Calculated properties

Crystal  Symmetry  Functional  Density [g/cm3]  Decomposition energy (negative if stable) [meV atom⁻¹]  Cohesive energy [eV atom⁻¹]  Electronic density of states at the Fermi level N(EF) [per eV per atom]
MoRuGe  F-43m  r2SCAN+rVV10  9.01  78  5.72  0.07